Computed values

* gas-phase conversion of WH₃Br₂ to WH₄Br via protonolysis by H₂ with release of HBr: ωB97X-D3(BJ) W-H distance (new bond in the first product) 1.68 Å, W-H Mayer bond order (new bond in the first product) 0.95, Hirshfeld charge on the W in the first product 0.39 e, H-Br distance (new bond in the second product) 1.42 Å, H-Br Mayer bond order (new bond in the second product) 0.99